Simulation summary

r²SCAN gives Ru₂B₃ (P6₃/mmc) a r2SCAN resistivity of a square wire of width 8 nm at 300 K, including any spin-orbit correction of 13.4 uOhm cm, a Drude relaxation time at 300 K (r2SCAN, with any spin-orbit correction) of 39.3 fs, a phonon contribution to the resistivity at 77 K from Ziman's formula with the r2SCAN functional and any spin-orbit coupling (SOC) correction of 0.35 uOhm cm, a Drude plasma frequency from r2SCAN, SOC-corrected where applicable of 4.90 eV, a r2SCAN phonon-limited temperature coefficient of resistivity α at 300 K with any correction for spin-orbit coupling of 0.466 % per K and a ratio of the resistivity along the least conductive direction to that along the most conductive of 1.93.

r²SCAN gives Li₇Mg₂ (P3̄m1) (spin-orbit: if heavy) a r2SCAN resistivity of a square wire of width 8 nm at 300 K, including any spin-orbit correction of 24.8 uOhm cm.

r²SCAN gives Ti2CdC (P63/mmc) a r2SCAN resistivity of a square wire of width 8 nm at 300 K, including any spin-orbit correction of 19.5 uOhm cm, a Drude relaxation time at 300 K (r2SCAN, with any spin-orbit correction) of 17.3 fs, a phonon contribution to the resistivity at 77 K from Ziman's formula with the r2SCAN functional and any spin-orbit coupling (SOC) correction of 2.06 uOhm cm, a Drude plasma frequency from r2SCAN, SOC-corrected where applicable of 4.18 eV, a r2SCAN phonon-limited temperature coefficient of resistivity α at 300 K with any correction for spin-orbit coupling of 0.405 % per K and a ratio of the resistivity along the least conductive direction to that along the most conductive of 5.45.

r²SCAN predicts that Nb5Si2As (I4/mcm) has a r2SCAN resistivity of a square wire of width 8 nm at 300 K, including any spin-orbit correction of 33.9 uOhm cm, an electron mean free time in the Drude model at 300 K of 8.7 fs, a phonon contribution to the resistivity at 77 K from Ziman's formula with the r2SCAN functional and any spin-orbit coupling (SOC) correction of 3.35 uOhm cm, a r2SCAN plasma frequency of 4.59 eV, a r2SCAN phonon-limited temperature coefficient of resistivity α at 300 K with any correction for spin-orbit coupling of 0.378 % per K and a resistivity anisotropy ρ_max/ρ_min (r2SCAN, with any spin-orbit correction) of 1.22.